| Crystal | Space group | System | Functional | Remark | DOS within ~0.2 eV of EF [states/eV per atom] |
|---|---|---|---|---|---|
| ordered CuTe0.5S0.5 | Cmc2_1 | on the lattice of Ag2TeS | AM05 | doubtful: a control may not isolate what it is meant to, or may not be quite as described | 0.238 |